DFT results

At the HSE06 on r2SCAN geometries level, an O atom (bonded to 2 In and 1 Zn; 2.34 Å from the defect) at an O vacancy holding one H (charge -1; as H on metal; the missing O was bonded to 2 In and 1 Zn; nearest metals In at 1.6 Å, In at 1.8 Å, Zn at 2.2 Å, Zn at 2.6 Å and In at 3.4 Å) in low-density a-InGaZnO₄ model with ρ = 5.24 g·cm⁻³ (remark: such values missed their lab check; a learned potential made the glass; metals trap two of the electrons, and in HSE06 such forms are almost never as stable as charge +1) shows a ¹⁷O quadrupole coupling C_Q (eQV_zz/h) of 6.17 MHz.